Calculated properties

Crystal; Symmetry; Theory; Result
IrO₆RbU; #74; DFT-r2SCAN; "electrons per atom (filled shells, Ir 5d) 6.2; band centre from the valence band top (filled shells, Ir 5d) -4.59 eV; electrons per atom (filled shells, O 2p) 4.7; band centre from the valence band top (filled shells, O 2p) -3.46 eV"
Au₄InPd₄; #139; DFT-r2SCAN; "electrons per atom (filled shells, In 5p) 2.0; band centre from the Fermi level (filled shells, In 5p) -4.07 eV"